DFT results

HSE06-D3(BJ)//r2SCAN+rVV10 with a ωB97M-V cluster correction run on SiO2(101) surface in the α-cristobalite phase with a silanol number of 4.9 OH/nm² (single silanols), etch step (*O)3Si(NH2) + HCl(g) → (*O)3SiCl + NH3(g) (HCl replacing NH2), supercell cross-section 1.63 nm² (remark: not checked against measurements; a proton is already shared or passed in the adsorbed state) finished: adsorption energy before reaction (negative if bound) = -0.74 eV